9R-ZnS (R3m)
functional: DFT (PBEsol)
bulk modulus B_0: 79 GPa
lab value: ZnS (sphalerite, F-43m): bulk modulus = 77.1 GPa (298 K, adiabatic, from single-crystal constants)

tetragonal FeNi2 (I4/mmm)
functional: r2SCAN meta-GGA
near-Fermi-level density of states (DOS, window half-width ≈ 0.2 eV): 0.630 states/eV per atom
average v_F: 4.712 10⁵ m/s
spin polarization around the Fermi energy: -57.69 %
largest atomic spin magnetic moment: 2.969 μ_B